First-principles data

In2TeSe4 (C2/m) by r2SCAN+rVV10 -> enthalpy of formation -0.5 eV/atom
MnTiSe2 (No. 187) by DFT (r2SCAN) -> incompressibility 75 GPa
Ba2SrTeO6 (No. 12) by hybrid DFT (HSE06) -> enthalpy of formation -2.4 eV/atom
TaIrGe (No. 216) by DFT (r2SCAN) -> enthalpy of formation -0.7 eV/atom
V2Mn5Co2Al3(001) (No. 107) by DFT (r2SCAN) -> surface energy 1.7 J/m^2
Rb2TiF5 (No. 123) by r2SCAN+rVV10 -> volume 19 Å³ per atom
Sc3NbN4 (No. 221) by DFT (r2SCAN) -> magnetic moment 0.0 μ_B/atom
AlBO3 (No. 182) by hybrid DFT (HSE06) -> magnetic moment 0.0 μ_B/atom